Crystal  System  Functional  Remark  Mean initial-state O 1s binding-energy shift (relative to the same atoms without the defect) [eV]
InGaZnO4 in a low-density amorphous state at 5.53 g/cm³  12 O atoms (those within 4 Å of the defect) at an O vacancy (charge +2; the missing O was bonded to 2 In and 1 Zn; nearest metals In at 2.2 Å, In at 2.4 Å, Zn at 2.6 Å, Zn at 3.7 Å and Zn at 3.7 Å)  r²SCAN  not checked against measurements; a learned potential made the glass; without the cell's charged background, about 0.2 eV higher per unit of positive charge  0.22